We ran r²SCAN+U shifted to the HSE06 gap on Fe2O(SO4)2 (C2/m) and found that its photon energy at which the direct absorption coefficient reaches 1 μm⁻¹ is 3.92 eV, its calculated onset–gap separation (E_onset − E_gap) is 0.02 eV, its photon energy at which the direct absorption coefficient reaches 10 μm⁻¹ is 4.04 eV, its absorption coefficient at 589 nm from direct transitions is 0.00 per μm and its ideal solar cell efficiency η (thickness L = 0.5 μm, direct absorption) is 0.1 %.